{"compound": "indium gallium zinc oxide", "space_group": "P2/m, No. 10", "system": "(N_O–V_O) defect complex, Ga and Zn ordered in rows, charge 0, spin 1/2, on the O site with 2 Ga and 2 Zn at a mean 1.99 Å and the O site with 2 Ga and 2 Zn at a mean 2.03 Å, about C1 symmetry, nucleus: In with 6 O at 2.14 to 2.22 Å, 3.6 Å from the atom with the most spin", "method": "DFT-HSE06", "remark": "this charge is never the stable one; the isotropic part lacks core polarization", "principal ¹¹⁵In hyperfine value (smallest in size) [MHz]": 66.2, "principal ¹¹⁵In hyperfine value (middle in size) [MHz]": 66.5, "principal ¹¹⁵In hyperfine value (largest in size) [MHz]": 71.9}